DFT results

* Se on S's site in free-standing monolayer 2H-WS2: r²SCAN+rVV10 (remark: a lower bound, as the guest's own compounds aren't counted; not checked against measurements) formation energy when neutral (W-rich, with Se from solid Se) -0.81 eV, formation energy when neutral (S-rich, with Se from solid Se) 0.46 eV
* (0001)-oriented wurtzite AlN between shorted (110)-oriented molybdenum electrodes, 8 cation planes thick, bcc Mo strained to fit the film, abrupt single-domain model, polarized from bottom to top, with one N moved from the film's outermost layer into the electrode at the bottom interface, one per 42 Å², neutral cell, planes counted from the interface that the polarization points away from: r²SCAN+rVV10 (remark: not checked against measurements) mean cation Bader charge in cation plane 1 2.08 e, mean cation Bader charge in cation plane 2 2.40 e, mean cation Bader charge in cation plane 3 2.40 e, mean cation Bader charge in cation plane 4 2.40 e, mean cation Bader charge in cation plane 5 2.40 e, mean cation Bader charge in cation plane 6 2.40 e
* quartz (silica) [P3$_2$21], complex formed by a Hf-on-Si substitution and a H interstitial defect ($\mathrm{Hf_{Si}}$–$\mathrm{H_{i}}$), in the q = -1 charge state: r2SCAN Bader charge of O (one atom 3.7 Å from the defect's centre) -1.62 e, Bader charge of Si (one atom 3.8 Å from the defect's centre) 3.22 e, Bader charge of Si (one atom 4.1 Å from the defect's centre) 3.22 e
* gaseous MoOClBr⁻, doublet, anion of: bromochlorooxomolybdenum: PBE0-D3(BJ)//ωB97X-D3(BJ) electronic energy of the quartet relative to the doublet 0.10 eV